Simulation summary

CuAlHfS4 in Imma by r²SCAN -> ratio of bulk modulus to shear modulus 2.17, longitudinal wave speed cL 5.45 km s⁻¹, vt 2.91 km s⁻¹, Debye velocity 3.25 km s⁻¹, characteristic Debye temperature Θ 364 K, κ_min 0.89 W/(m K)
TaNb4Sb4 in I4/m by r²SCAN (remark: metallic, and in good metals electrons carry most of the heat) -> ratio of bulk modulus to shear modulus 1.81, longitudinal wave speed cL 4.45 km s⁻¹, vt 2.51 km s⁻¹, Debye velocity 2.79 km s⁻¹, characteristic Debye temperature Θ 299 K, κ_min 0.68 W/(m K)
FeTiP₂O₈ in P1 by r2SCAN+U -> ratio of bulk modulus to shear modulus 3.04, longitudinal wave speed cL 7.59 km s⁻¹, vt 3.63 km s⁻¹, Debye velocity 4.08 km s⁻¹, characteristic Debye temperature Θ 527 K, κ_min 1.6 W/(m K)
Al₃BC in P6₃/mmc by r²SCAN -> ratio of bulk modulus to shear modulus 1.08, longitudinal wave speed cL 10.9 km s⁻¹, vt 7.04 km s⁻¹, Debye velocity 7.73 km s⁻¹, characteristic Debye temperature Θ 1003 K, κ_min 2.6 W/(m K)